First-principles data

| Crystal | System | Method | Remark | Transition-state energy referenced to the reactants at infinite separation [eV] | E<sub>a</sub> from the adsorbed state [eV] | Shift of the transition-state energy by the inhibitor, inhibited less uninhibited surface, each at its best site [eV] |
|---|---|---|---|---|---|---|
| amorphous SiO<sub>2</sub> with 4.1 OH/nm² | reaction O-H* + MoCl5 → O-MoCl4* + HCl at a full inhibitor layer of ethanol (bound by EtOH + OH* → C2H5O* + H2O; 3.4 per nm²), in-plane cell area 1.45 nm² | rev-vdW-DF2//r2SCAN+rVV10 | not checked against measurements; one patch of a glass that a learned potential made; the slab has a lower form | 1.27 | 1.82 | 1.57 |